DFT results

[r2SCAN] AuSbSn2 (R-3m, no. 166): formation energy from the elements = 0.0 eV atom⁻¹
[r²SCAN+SOC] (010) NbTa11 surface (Cmmm, no. 65), 7.0 Å thick film: average DOS within approximately ±0.2 eV of the Fermi level = 1.339 states/eV per atom